DFT results

[GGA-PBEsol] TiMnRuAl in F-43m, #216: elastic stiffness coefficient c12 = 152.4 GPa, elastic stiffness coefficient c44 = 113.2 GPa, maximum local spin moment = 2.022 μB, isotropic Poisson ratio (VRH) = 0.301, longitudinal sound velocity v_l (polycrystalline) = 6.586 km s⁻¹, polycrystalline transverse sound velocity = 3.514 km s⁻¹
[GGA-PBEsol] IrRhCoCu in P3m1, #156: elastic stiffness coefficient c12 = 179.9 GPa, elastic stiffness coefficient c13 = 145.0 GPa, elastic stiffness coefficient c33 = 422.5 GPa, elastic stiffness coefficient c44 = 73.42 GPa, maximum local spin moment = 1.847 μB, isotropic Poisson ratio (VRH) = 0.310
[GGA-PBEsol] MoRhCo2 in P3m1, #156: elastic stiffness coefficient c12 = 208.5 GPa, elastic stiffness coefficient c13 = 131.6 GPa, elastic stiffness coefficient c33 = 410.3 GPa, elastic stiffness coefficient c44 = 106.9 GPa, maximum local spin moment = 1.684 μB, isotropic Poisson ratio (VRH) = 0.312
[GGA-PBEsol] MgNbCo2 in Fm-3m: elastic stiffness coefficient c12 = 132.1 GPa, elastic stiffness coefficient c44 = 89.92 GPa, maximum local spin moment = 0.597 μB, isotropic Poisson ratio (VRH) = 0.306, longitudinal sound velocity v_l (polycrystalline) = 6.119 km s⁻¹, polycrystalline transverse sound velocity = 3.233 km s⁻¹